| formula | symmetry | method | result | observed |
|---|---|---|---|---|
| La5Ge3 | C2/m | r2SCAN | ΔE_f -0.82 eV per atom | - |
| B2 ScCd | Pm-3m | r2SCAN | mean atomic volume 21.8 Å³ per atom | - |
| Ag2HgGeTeS3 | No. 8 | HSE06 | calculated minimum direct band gap 0.88 eV | - |
| Cs2PdS | Cmcm | HSE06 | calculated minimum direct band gap 1.51 eV; calculated E_g (with SOC) 1.40 eV; ρ 5.26 g/cm^3; signed distance to the hull of all other phases (positive above) 8 meV per atom | - |
| NiAs-type magnesium selenide | No. 194 | r2SCAN | ΔE_f -1.20 eV per atom | MgSe (phase not stated): formation enthalpy = -65.2 kcal/mol (298 K) |
| Cu2SiTe3 | No. 36 | HSE06 | ΔE_f -0.19 eV per atom | - |
| Li2MgFe2Ti5N10 | No. 8 | r2SCAN | maximum local magnetic moment 3.62 μ_B; magnetization 0.00 T; absolute value of the spin polarization at E_F 0.00 %; energy of the lowest non-ferromagnetic order relative to the ferromagnetic state -67 meV per magnetic atom | - |
| Ba3SrC6 | No. 6 | r2SCAN+rVV10 | elastic shear modulus 16 GPa; Young's modulus (Y) 44 GPa | - |